Calculated properties

DD-r2SCAN run on monoclinic hafnium oxide, La_Hf, total magnetization (μB): 3 for q = +2, 2 for q = +1 (remark: the same atoms are lower as another defect; the host also self-traps holes; from an extrapolated curve; such barriers missed their lab check, and real ones can be far lower) finished: E_b,p (classical, CC diagram, q = +1 before capture) = 0.04 eV, activation barrier for capture of a hole at charge +1, Marcus model = 0.06 eV